First-principles data

[GGA-PBEsol] Ba4Mg2PdAuSn4 (Imm2): Debye temperature (elastic) = 155.8 K